Simulation summary

| crystal | method | remark | log10 of an upper bound on the high-pressure rate constant in s⁻¹ at 200 °C | log10 of an upper bound on the high-pressure rate constant in s⁻¹ at 300 °C | log10 of an upper bound on the high-pressure rate constant in s⁻¹ at 400 °C |
|---|---|---|---|---|---|
| gas-phase reaction Ta(NH2)5 → Ta(NH2)4 + NH2 | a collision-limit estimate on CCSD(T)//PBE0-D3(BJ) | not checked against measurements | -20.4 | -13.7 | -9.0 |